Formula & Space group & Case & Theory & Remark & Result \\
\hline
La2GaFeO6 (lanthanum gallium iron oxide) & R-3, No. 148 & - & PBE0 & not the ground state & net magnetic moment μ 0.50 μB per atom \\
Mg4GeSe5 & I4/m & - & PBEsol & - & volume per atom 20.6 Å^3/atom \\
Sr2MnO3 (strontium manganese oxide) & Immm, No. 71 & under uniaxial strain of -1% in the [010] direction & HSE06 & - & density of states N(E) averaged over approximately EF ± 0.2 eV 0.081 states/eV per atom; spin polarization near the Fermi level -5.12 %; total energy per atom referenced to zero strain 1.008 meV atom⁻¹; stress along the uniaxial loading direction (positive for tension) -2.100 GPa \\
RbK2P (rubidium potassium phosphide) & Fm-3m, No. 225 & - & PBEsol & - & Poisson's ratio (Hill) 0.270; polycrystalline longitudinal elastic wave velocity vl 3.385 km/s; S-wave velocity of the polycrystalline material 1.900 km/s; θD^el 200.6 K \\
ScAu2Sn intermetallic & I4/mmm, No. 139 & - & r²SCAN & - & ρλ perpendicular to the c-axis 11.85 10⁻¹⁶ Ω m²; c-axis resistivity–mean free path product 11.88 10⁻¹⁶ Ω m² \\
Sb2InGaS6 & R3, No. 146 & - & SCAN+rVV10 & - & volume per atom 23.1 Å^3/atom \\
ZrTiMoLi intermetallic & F-43m, No. 216 & - & PBEsol & - & K0 119 GPa \\
Sc6WO12 & R-3 & - & TPSSh & - & calculated E_gap 4.27 eV \\